| compound | case | theory | remark | O 1s BE (vs. E$_{vac}$ of the adsorbate-free surface, one-point calibration to experiment) [eV] | O 1s binding energy shift relative to the substrate peak [eV] | initial-state component of the O 1s binding energy shift with respect to the substrate line [eV] | O 1s final-state shift vs. the substrate line [eV] |
|---|---|---|---|---|---|---|---|
| dried amorphous SiO2, with strained, exposed Si and 1.4 free OH per nm² | surface O atom (bonded to Si, and to Si of the adsorbate; 0.8 Å below the adsorbate-free surface's top heavy atom) beside reacted Si2Cl6 (split into Cl5Si2 (on O) and Cl (on Si)), coverage 0.69 per nm² | r2SCAN ΔSCF on r2SCAN+rVV10 geometries | its lab check passed, but had no case like this; one small patch, and a learned potential made the glass; the surface is metastable, as it has a lower form; other products may be lower | 538.15 | -0.02 | 0.31 | -0.33 |